Simulation summary

Hf2Ni3Si4 [Cmce], r2SCAN structure, axes a < c < b
functional: HSE06 + Boltzmann transport with a constant mean free path
remark: the same calculation in r2SCAN missed its lab check; so anisotropic that a polycrystal's value can lie far from the mean
nH(295 K) from the magnitude of the mean Hall coefficient: 1.56 ×10²² cm⁻³
ratio of Hall mobility to mean free path (in nm) at 295 K: 2.01 cm² V⁻¹ s⁻¹